Simulation summary

Crystal	Space group	Method	Polycrystalline shear modulus in the Voigt-Reuss-Hill approximation [GPa]	E_VRH [GPa]	Hill-averaged Poisson ratio	Longitudinal wave velocity of the polycrystalline aggregate [km s⁻¹]	Transverse sound velocity v_t of the polycrystalline aggregate [km s⁻¹]	Elastic Debye temperature θ_D [K]
YSc2AlN4	C2/m	PET-OMat-S (machine-learned potential)	121.3	298.0	0.229	8.617	5.111	742.2